HSE06 gives a germanium–manganese defect pair (GeGa–MnGa) in wurtzite gallium nitride (P63mc, no. 186) (charge +1, spin 2, about C1 symmetry, nucleus: Ga with 4 N at 1.93 to 1.95 Å, 3.21 Å from the atom with the most spin) (remark: the isotropic part lacks core polarization) a smallest-magnitude principal value of the ⁶⁹Ga hyperfine tensor of 13.4 MHz, an intermediate-magnitude principal value of the ⁶⁹Ga hyperfine tensor of 14.3 MHz and a largest-magnitude principal value of the ⁶⁹Ga hyperfine tensor of 16.9 MHz.